Calculated properties

Ba₂NCl in R3̄m, rhombohedral by r2SCAN => E_form -1.59 eV/atom
intermetallic YCoSn in P6̄2m, hexagonal by PBE => E_form -0.48 eV/atom
LuAgS₂ (lutetium silver sulfide) in I4₁md, tetragonal by r2SCAN => E_form -1.49 eV/atom
intermetallic Cs₃Bi in Fm3̄m, cubic by r2SCAN+rVV10 => E_form -0.54 eV/atom
K₂LiNi₃O₈ (potassium lithium nickel oxide) in R3̄m, rhombohedral by r2SCAN => E_form -1.23 eV/atom
α-CsReO4 in I41/amd by r2SCAN => E_form -2.04 eV/atom [expt.: CsReO4 (Pnma): formation enthalpy -1076 kJ/mol, or -1.859 eV/atom (298 K)]
TlBa₂I₅ (thallium barium iodide) in Cc, monoclinic by PBE => E_form -1.51 eV/atom
MnRuRhGe (manganese ruthenium rhodium germanide) in P4/nmm, tetragonal by r2SCAN => E_form -0.46 eV/atom